Simulation summary

Crystal & Symmetry & Case & Functional & Result \\
\hline
theta-Al2O3 & - & vacancy–H defect pair (V_O–H_i), charge -1, at a 3-fold site of O, Cs symmetry, atom: the defect's H, with 2 Al as neighbours & r2SCAN & highest local vibrational mode (LVM) frequency with only this atom allowed to move 2129 cm⁻¹; Einstein wavenumber along the intermediate principal axis (all other atoms fixed) 1660 cm⁻¹; lowest principal Einstein frequency of the atom with the rest of the lattice held fixed 1144 cm⁻¹ \\
beta-Si3N4 & - & C–Ge defect pair (C_N–Ge_Si), charge +1, C1 symmetry, atom: the defect's C, with 1 N, 2 Si and 1 Ge as neighbours & PBEsol at r2SCAN's lattice & highest local vibrational mode (LVM) frequency with only this atom allowed to move 802 cm⁻¹ \\
c-Si & - & substitutional O (O_Si), charge -1, C2v symmetry, atom: the defect's O, with 2 Si as neighbours & r2SCAN & highest local vibrational mode (LVM) frequency with only this atom allowed to move 795 cm⁻¹; Einstein wavenumber along the intermediate principal axis (all other atoms fixed) 290 cm⁻¹; lowest principal Einstein frequency of the atom with the rest of the lattice held fixed 200 cm⁻¹ \\
4H-SiC & - & C–Ge defect pair (C_Si–Ge_Si), 4H polytype, charge 0, Cs symmetry, atom: the defect's C, with 4 C as neighbours & r2SCAN & highest local vibrational mode (LVM) frequency with only this atom allowed to move 708 cm⁻¹; Einstein wavenumber along the intermediate principal axis (all other atoms fixed) 693 cm⁻¹; lowest principal Einstein frequency of the atom with the rest of the lattice held fixed 687 cm⁻¹ \\
alpha-quartz SiO2 & P3221 & Ge on Si's site next to interstitial O, charge -1, C1 symmetry, atom: the defect's O, with 1 Si, 1 Ge and 1 O as neighbours & HSE06 at r2SCAN's lattice & highest local vibrational mode (LVM) frequency with only this atom allowed to move 615 cm⁻¹ \\
wurtzite ZnO & - & C on the O site (C_O), charge -1, Cs symmetry, atom: the defect's C, with 4 Zn as neighbours & r2SCAN & highest local vibrational mode (LVM) frequency with only this atom allowed to move 589 cm⁻¹; Einstein wavenumber along the intermediate principal axis (all other atoms fixed) 566 cm⁻¹; lowest principal Einstein frequency of the atom with the rest of the lattice held fixed 542 cm⁻¹ \\
monoclinic HfO2 & P2_1/c, monoclinic & N–N defect pair (N_i–N_i), charge +4, Ci symmetry, atom: one of the defect's two N, with 2 O, 1 N and 4 Hf as neighbours & r2SCAN & highest local vibrational mode (LVM) frequency with only this atom allowed to move 858 cm⁻¹; Einstein wavenumber along the intermediate principal axis (all other atoms fixed) 750 cm⁻¹; lowest principal Einstein frequency of the atom with the rest of the lattice held fixed 684 cm⁻¹ \\
α-Ge & - & B–H defect pair (B_Ge–H_i), at the measured lattice, charge 0, C3v symmetry, atom: the defect's B, with 1 H and 3 Ge as neighbours & r2SCAN & highest local vibrational mode (LVM) frequency with only this atom allowed to move 590 cm⁻¹; Einstein wavenumber along the intermediate principal axis (all other atoms fixed) 552 cm⁻¹; lowest principal Einstein frequency of the atom with the rest of the lattice held fixed 552 cm⁻¹ \\
2H-WS2 & P63/mmc & interstitial H, 2H polytype, at the measured lattice, charge +1, D3h symmetry, atom: the defect's H, with 3 W as neighbours & r2SCAN & highest local vibrational mode (LVM) frequency with only this atom allowed to move 1587 cm⁻¹; Einstein wavenumber along the intermediate principal axis (all other atoms fixed) 1576 cm⁻¹; lowest principal Einstein frequency of the atom with the rest of the lattice held fixed 730 cm⁻¹ \\
sinoite (Si2N2O) & - & O–H defect pair (O_N–H_i), charge 0, C1 symmetry, atom: the defect's O, with 2 Si as neighbours & r2SCAN & highest local vibrational mode (LVM) frequency with only this atom allowed to move 909 cm⁻¹; Einstein wavenumber along the intermediate principal axis (all other atoms fixed) 549 cm⁻¹; lowest principal Einstein frequency of the atom with the rest of the lattice held fixed 325 cm⁻¹ \\
β-Ga2O3 & - & N–H defect pair (N_O–H_i), charge 0, at a 3-fold site of O, Cs symmetry, atom: the defect's N, with 1 H and 3 Ga as neighbours & r2SCAN & highest local vibrational mode (LVM) frequency with only this atom allowed to move 920 cm⁻¹; Einstein wavenumber along the intermediate principal axis (all other atoms fixed) 728 cm⁻¹; lowest principal Einstein frequency of the atom with the rest of the lattice held fixed 712 cm⁻¹ \\
bixbyite In2O3 & - & O–O defect pair (O_i–O_i), charge 0, C1 symmetry, atom: the other of the defect's two O, with 1 O and 2 In as neighbours & r2SCAN & highest local vibrational mode (LVM) frequency with only this atom allowed to move 688 cm⁻¹; Einstein wavenumber along the intermediate principal axis (all other atoms fixed) 512 cm⁻¹; lowest principal Einstein frequency of the atom with the rest of the lattice held fixed 217 cm⁻¹ \\